Formula, Functional, Remark, Result
Pd(111)–aluminium diboride-type ScB2(10−11) interface, r2SCAN+rVV10, -, interface distance d_int 1.87 Å
trigonal Te(10-10) on tetragonal GeO2(100), r2SCAN+rVV10, -, ideal work of separation 0.33 J m⁻²; d_min (film–substrate) 3.15 Å; interface dipole -0.89 eV
BaTiO3/Sr0.5Pb0.5Sn0.25Ti0.75O3 on SrTiO3(001), a dielectric-dependent hybrid with spin–orbit coupling, this method failed a lab check: barrier for electrons, band offset CBM(Sr0.5Pb0.5Sn0.25Ti0.75O3) − CBM(BaTiO3) 0.009 eV
hexagonal MgB2(10-10) on cubic BAs(110), r2SCAN+rVV10, this method failed a lab check: work of separation, ideal work of separation 2.10 J m⁻²